Compound, Case, Method, Isotropic ⁷Li hyperfine coupling a [MHz], Axial ⁷Li hyperfine coupling b (A∥ = a + 2b) [MHz], Quadrupole coupling eQVzz/h of ⁷Li [MHz], Net spin on the atom (in its Voronoi cell) [electrons]
wurtzite GaN, "pair made of a F-on-N substitution and a Li-on-Ga substitution (F_N–Li_Ga), charge +1, spin 1/2, about Cs symmetry, nucleus: Li with 3 N at 1.92 to 2.37 Å and 1 F at 2.07 Å, part of the defect, 2.37 Å from the atom with the most spin", PBEsol on HSE06 geometries, -5.15, 1.67, 0.35, 0.020